Crystal; Space group; Case; Theory; Remark; Result
K₂ScSbTe₄; P2/m; -; DFT (PBEsol); doubtful; "relative permittivity εr (electronic contribution, averaged over directions) 10.74; mean long-wavelength refractive index 3.277"
Ba₃MgC₄N₈; R-3m; -; DFT (PBEsol); -; "relative permittivity εr (electronic contribution, averaged over directions) 3.438; mean long-wavelength refractive index 1.854; birefringence Δn (ne − no) 0.402"
sodium gold iodide (NaAuI₂); P6₃/mmc; -; DFT (PBEsol); -; "relative permittivity εr (electronic contribution, averaged over directions) 3.501; mean long-wavelength refractive index 1.871; birefringence Δn (ne − no) 0.517"
Zn2SnSiO6; R3; -; DFT-LDA; -; "relative permittivity εr (electronic contribution, averaged over directions) 4.332; mean long-wavelength refractive index 2.081; birefringence Δn (ne − no) -0.029"
magnesium zinc telluride (MgZnTe₂); Pmc2₁; biaxially strained by -2.4% in the (100) plane; r2SCAN+D3(BJ)-ATM; -; "relative permittivity εr (electronic contribution, averaged over directions) 6.197; mean long-wavelength refractive index 2.489"
Hf₂TiGeC₄; P3m1; -; DFT (PBEsol); doubtful; "relative permittivity εr (electronic contribution, averaged over directions) 14.16; mean long-wavelength refractive index 3.764"
NaKAuAs; Ama2; -; DFT (PBEsol); doubtful; "relative permittivity εr (electronic contribution, averaged over directions) 9.812; mean long-wavelength refractive index 3.132"
Be₂CdS₂Se; Cmc2₁; -; SG4; -; "relative permittivity εr (electronic contribution, averaged over directions) 6.288; mean long-wavelength refractive index 2.507"
sodium palladium hydride (Na₂PdH₆); Fm-3m; +3% [001] uniaxial strain; DFT-LDA; -; "relative permittivity εr (electronic contribution, averaged over directions) 3.615; mean long-wavelength refractive index 1.901; birefringence Δn (ne − no) -0.003"
SrAl₂Ge₂O₈; P-3; -; DFT (PBEsol); -; "relative permittivity εr (electronic contribution, averaged over directions) 2.817; mean long-wavelength refractive index 1.678; birefringence Δn (ne − no) 0.001"
Sr2MgCrO6; I4/m; -; r2SCAN meta-GGA; doubtful; "relative permittivity εr (electronic contribution, averaged over directions) 7.559; mean long-wavelength refractive index 2.749"
MgCdSe2; P-4m2; -0.75% biaxial strain in the (100) plane; r2SCAN+D4; -; "relative permittivity εr (electronic contribution, averaged over directions) 5.203; mean long-wavelength refractive index 2.281"